Calculated properties

substitutional vanadium (V_W) in free-standing ML 2H-WSe2 at 4% tensile biaxial strain | HSE06 hybrid DFT (remark: such sites, shapes and spins missed their lab check) | distance from the V atom to its nearest neighbour, Se (charge -1) 2.53 Å | Bader charge of the V atom (charge -1) 1.33 e